DFT results

NaGeAs [R3m] / r2SCAN+rVV10 / density 4.08 g/cm³ / energy above competing phases -1 meV/atom / cohesive energy 3.11 eV/atom
barium lead chloride BaPbCl4 [P21/m] / r2SCAN+rVV10 / computed least direct gap 4.45 eV